Simulation summary

| formula | system | functional | remark | result |
|---|---|---|---|---|
| TiN(111) capped by 1 ML O in the next-layer N positions, with one in three O bearing H | MoO2Br2 adsorbed, lateral cell area: 0.93 nm² | r2SCAN+rVV10 | crowded by its periodic images; the adsorbed molecule is an ion | minimum interatomic distance between O of the adsorbed molecule and H of the substrate surface 1.52 angstrom; percentage elongation of the most stretched Mo-Br bond of the adsorbate 3 %; Q_Bader(adsorbate) -0.54 e |
| amorphous Si₃N₄, surface groups: 4.3 NH₂/nm² + 4.3 NH/nm² | tricarbonyl(trimethylenemethane)ruthenium adsorbed on a full inhibitor layer of trichloro(propyl)silane (bound by Si(nPr)Cl3 + H* → SiC3H7Cl2* + HCl; 2.6 per nm²), lateral cell area: 1.16 nm² | r2SCAN+rVV10 | one patch of a glass that a learned potential made; the slab has a lower form | minimum interatomic distance between O of the adsorbed molecule and H of the substrate surface 2.44 angstrom; Ru height of the precursor above the pristine layer's top heavy atom 0.9 angstrom; Q_Bader(adsorbate) -0.01 e |